Simulation summary

| Crystal | Symmetry | System | Theory | Remark | Total-energy difference E − E(ordered R-3) [meV/atom] |
|---|---|---|---|---|---|
| InGaO3 | No. 146 | R3 ordering, 88% unlike pairs | PW91 | doubtful: it includes the strain energy of another functional's geometry | 17.78 |